Calculations on Al4InP2Sb3 (space group Imm2) (uniaxial strain ∥ [001]: -0.75%) with MACE-MPA-0 (machine-learned potential) yield an energy relative to the unstrained cell of 0.232 meV/atom and a uniaxial stress, positive in tension of -0.367 GPa.

With r²SCAN, we obtain for AuCu2GaS4 (space group P1) a formation energy of -0.38 eV per atom.

With vdW-DF3-opt1, we obtain for Sc3Ni2Cu (space group P-3m1) ((0001)-plane biaxial strain: -0.8%) a density of states within about 0.4 eV of the Fermi level of 0.725 states/eV per atom.

With PET-OMat-S (machine-learned potential), we obtain for ZrOsCoGa (space group F-43m) a bulk modulus of 184 GPa.